DFT results

r2SCAN on HSE06 geometries predicts that Co on B's site in BN (F-43m) (charge 0, spin 1, about Cs symmetry, nucleus: B with 4 N at 1.55 to 1.58 Å, 2.59 Å from the atom with the most spin, mean of 2 alike) (remark: in a test radical the isotropic part was over 25% off the all-electron value) has an isotropic hyperfine parameter a for ¹¹B of 1.67 MHz and a b(¹¹B) (A∥ = a + 2b) of 1.20 MHz.